Computed values

DFT-PBE run on La2FeScO6 (lanthanum iron scandium oxide) [P4/mmm], lattice parameters set to La2FeAlO6 values finished: density of states within about 0.2 eV of the Fermi energy = 0.261 states/eV per atom, near-E_F spin polarization = -75.82 %, largest atomic spin magnetic moment = 2.025 μB
optB88-vdW run on intermetallic MnCo [P-6m2] finished: density of states within about 0.2 eV of the Fermi energy = 1.284 states/eV per atom, ⟨v_F⟩ = 3.238 10⁵ m/s